Computed values

Compound, System, Theory, Remark, Result
CCHCHCC* on Rh(100), -, rev-vdW-DF2, -, net QTAIM charge on the adsorbate -0.80 e; change in work function due to adsorption of one adsorbate per 1.16 nm² -0.45 eV; highest-frequency harmonic mode of the adsorbate 3074 cm⁻¹
AlH(CH3)2 on Al-terminated RuAl(100) with 6.5 preadsorbed CH3 per nm², slab area 1.07 × 10⁻¹⁴ cm² per cell, rev-vdW-DF2, -, net QTAIM charge on the adsorbate -0.27 e; Δφ on adsorption -0.19 eV; highest-frequency harmonic mode of the adsorbate 3071 cm⁻¹
CH2F2 adsorbed on bare monoclinic HfO2(-111), "coverage 0.76 per nm², intact", r2SCAN+rVV10, -, "net atoms-in-molecules (Bader) charge on the adsorbate -0.02 e; adsorption-induced change in vacuum level, ΔE_vac -0.57 eV"
N2O adsorbed on CH3-precovered Ru(0001) with 5.9 CH3 per nm², slab area 1.02 × 10⁻¹⁴ cm² per cell, rev-vdW-DF2, -, net QTAIM charge on the adsorbate -0.92 e; Δφ on adsorption 0.85 eV; highest-frequency harmonic mode of the adsorbate 1497 cm⁻¹
BMe3 adsorbed on bare monoclinic ZrO2(-111), associative (non-dissociative) adsorption at 0.75 nm⁻², r2SCAN+rVV10, -, "net atoms-in-molecules (Bader) charge on the adsorbate 0.02 e; adsorption-induced change in vacuum level, ΔE_vac -0.10 eV"
CoCp(CO)2 adsorbed on Co/Si-terminated CoSi(100) precovered with 5.1 I per nm², 1.56 nm² cell, rev-vdW-DF2, -, net QTAIM charge on the adsorbate -0.08 e; Δφ on adsorption -0.52 eV; highest-frequency harmonic mode of the adsorbate 3150 cm⁻¹
"GaN(0001) with OH on three of every four top Ga atoms and H2O on the fourth, with adsorbed GeH4", associative (non-dissociative) adsorption at 0.95 nm⁻², r2SCAN+rVV10, "the slab has an unscreened polarization field; the surface is metastable, as it has a lower form", "net atoms-in-molecules (Bader) charge on the adsorbate 0.01 e; adsorption-induced change in vacuum level, ΔE_vac 0.06 eV"
Si2Cl6 on silicon-terminated tetragonal MoSi2(112) with a pre-existing N(CH3)2 coverage of 3.2 per nm², slab area 1.24 × 10⁻¹⁴ cm² per cell, rev-vdW-DF2, -, net QTAIM charge on the adsorbate -0.03 e; Δφ on adsorption 0.08 eV; highest-frequency harmonic mode of the adsorbate 592 cm⁻¹
Cp adsorbed on Al/Cu-terminated θ-CuAl2(101), -, rev-vdW-DF2, -, net QTAIM charge on the adsorbate -0.61 e; change in work function due to adsorption of one adsorbate per 1.41 nm² -0.25 eV; highest-frequency harmonic mode of the adsorbate 3136 cm⁻¹
"H/CoAl(110) (Al/Co termination, Co precoverage 17.6 nm⁻²)", slab area 0.91 × 10⁻¹⁴ cm² per cell, rev-vdW-DF2, -, net QTAIM charge on the adsorbate -0.31 e; Δφ on adsorption 0.00 eV; highest-frequency harmonic mode of the adsorbate 1067 cm⁻¹
"CoCp2 adsorbed on Si(111), with one Cl on each top Si atom", associative (non-dissociative) adsorption at 0.87 nm⁻², r2SCAN+rVV10, "the gap nearly closes, so it's sensitive to the cell and method", "net atoms-in-molecules (Bader) charge on the adsorbate 0.45 e; adsorption-induced change in vacuum level, ΔE_vac -2.09 eV; modulus of the adsorbate's Hirshfeld-projected spin magnetic moment 0.50 μB"
Si3H8 coadsorbed with a pre-existing acetylacetonate adlayer (1.9 acac per nm²) on a Ni/Si-terminated NiSi(111) slab, "1.54 nm² cell, acac: acetylacetonate", rev-vdW-DF2, an adsorbed state may be short-lived, net QTAIM charge on the adsorbate -0.01 e; Δφ on adsorption 0.13 eV; highest-frequency harmonic mode of the adsorbate 2164 cm⁻¹
CO(ads) on O-precovered Mo(321) with an O areal density of 18.9 × 10^14 cm⁻², slab area 1.11 × 10⁻¹⁴ cm² per cell, rev-vdW-DF2, "the surface itself rearranges; the layer rearranges into a higher form than its reference, and a lower one may exist; an adsorbed state may be short-lived; the layer has a lower arrangement that the search missed; may include a further rebuilding of the surface", net QTAIM charge on the adsorbate -0.07 e; Δφ on adsorption -0.59 eV; highest-frequency harmonic mode of the adsorbate 2063 cm⁻¹
OH/Ir(211) (methylcyclopentadienyl precoverage 1.6 nm⁻²), slab area 1.82 × 10⁻¹⁴ cm² per cell, rev-vdW-DF2, -, net QTAIM charge on the adsorbate -0.44 e; Δφ on adsorption -0.03 eV; highest-frequency harmonic mode of the adsorbate 3588 cm⁻¹
atomic Cl adsorbed on Al/Ni-terminated NiAl(110) precovered with 3.2 CH3CH(CH2)CH3 per nm², 0.94 nm² cell, rev-vdW-DF2, -, net QTAIM charge on the adsorbate -0.74 e; Δφ on adsorption 0.02 eV; highest-frequency harmonic mode of the adsorbate 226 cm⁻¹
SiH2(NEt2)2 adsorbed on bare rutile SnO2(110), associative (non-dissociative) adsorption at 0.58 nm⁻², r2SCAN+rVV10, "at best metastable, as a reacted form is lower in r2SCAN+rVV10", "net atoms-in-molecules (Bader) charge on the adsorbate 0.33 e; adsorption-induced change in vacuum level, ΔE_vac -1.20 eV"
adsorbed CH3CHCH on the Al/Cu-terminated (001) facet of the η2 phase of CuAl (lattice parameters a > c > b), -, rev-vdW-DF2, -, net QTAIM charge on the adsorbate -0.90 e; change in work function due to adsorption of one adsorbate per 1.23 nm² -0.25 eV; highest-frequency harmonic mode of the adsorbate 3013 cm⁻¹
"W(CO)6 adsorbed on hydroxylated bixbyite In2O3(111), with 3.4 bridging OH per nm²", "coverage 0.56 per nm², intact", r2SCAN+rVV10, a bond of the surface opens, "net atoms-in-molecules (Bader) charge on the adsorbate -0.25 e; adsorption-induced change in vacuum level, ΔE_vac 1.07 eV"
CH3C(CH3)NCHCH adsorbed on Al-terminated Ni2Al3(10-11), -, rev-vdW-DF2, -, net QTAIM charge on the adsorbate -2.29 e; change in work function due to adsorption of one adsorbate per 1.21 nm² -0.29 eV; highest-frequency harmonic mode of the adsorbate 2988 cm⁻¹
PF3 adsorbed at 15.3 Si nm⁻² precoverage on the Ni-terminated δ-Ni2Si(100) surface (axes b<a<c), slab area 1.05 × 10⁻¹⁴ cm² per cell, rev-vdW-DF2, -, net QTAIM charge on the adsorbate -0.07 e; Δφ on adsorption 0.29 eV; highest-frequency harmonic mode of the adsorbate 800 cm⁻¹
ruthenocene adsorbed on clean IrO2(110), associative (non-dissociative) adsorption at 0.83 nm⁻², r2SCAN+rVV10, "partly dissociated, with a bond stretched by over 18%; distant slab atoms move, so it may depend on the cell's size; the thin slab distorts", net atoms-in-molecules (Bader) charge on the adsorbate 1.24 e; ΔΦ -1.64 eV
Si(OEt)4 adsorbed on α-cristobalite SiO2(101) with 4.9 F per nm², associative (non-dissociative) adsorption at 0.61 nm⁻², r2SCAN+rVV10, -, "net atoms-in-molecules (Bader) charge on the adsorbate 0.03 e; adsorption-induced change in vacuum level, ΔE_vac -0.42 eV"
Si2H6 adsorbed on Si-terminated IrSi(011) (axes b < a < c) with 7.6 Si per nm² adsorbed beforehand, slab area 1.57 × 10⁻¹⁴ cm² per cell, rev-vdW-DF2, -, net QTAIM charge on the adsorbate -0.05 e; Δφ on adsorption -0.05 eV; highest-frequency harmonic mode of the adsorbate 2157 cm⁻¹
dicobalt hexacarbonyl tert-butylacetylene adsorbed on bare InP(110), associative (non-dissociative) adsorption at 0.68 nm⁻², r2SCAN+rVV10, -, "net atoms-in-molecules (Bader) charge on the adsorbate -0.07 e; adsorption-induced change in vacuum level, ΔE_vac -0.85 eV"